crystal	space group	method	result
Pd2Au2Zn7	C2/m	r2SCAN	free-carrier plasma energy without interband screening 6.35 eV; smallest principal Drude plasma energy ħω_p 5.36 eV; −ε′/ε″ (633 nm) 1.0; total solar absorptance of an opaque surface 26 %; visible light transmission (VLT) through a 10 nm film 27 %; width of the hyperbolic frequency range 0.00 eV
LaPdAgAl2	P4/nmm	r2SCAN	free-carrier plasma energy without interband screening 4.48 eV; smallest principal Drude plasma energy ħω_p 3.44 eV; ħω of the lowest plasmon 11.76 eV; −ε′/ε″ (633 nm) 0.52; total solar absorptance of an opaque surface 36 %; visible light transmission (VLT) through a 10 nm film 34 %
Mo4Rh3Pt2	C2/m	r2SCAN	free-carrier plasma energy without interband screening 4.80 eV; smallest principal Drude plasma energy ħω_p 4.26 eV; ħω of the lowest plasmon 12.71 eV; −ε′/ε″ (633 nm) 0.15; total solar absorptance of an opaque surface 30 %; visible light transmission (VLT) through a 10 nm film 10 %
Sc2MgPt	P4/mmm	r2SCAN	free-carrier plasma energy without interband screening 4.31 eV; smallest principal Drude plasma energy ħω_p 3.35 eV; ħω of the lowest plasmon 11.97 eV; −ε′/ε″ (633 nm) 0.38; total solar absorptance of an opaque surface 41 %; visible light transmission (VLT) through a 10 nm film 37 %